crystal; system; theory; minimum Ru-Ru bond length between adsorbate and surface [angstrom]; shortest interfacial O–Ru bond, adsorbate O to surface Ru [angstrom]; Ru–F bond distance in the adsorbate [angstrom]; Ru–O bond distance in the adsorbate [angstrom]
RuOF adsorbed on N-precovered Ru(0001) with 5.9 N atoms per nm²; 1.02 nm² surface supercell; rev-vdW-DF2; 2.44; 2.00; 1.85; 1.78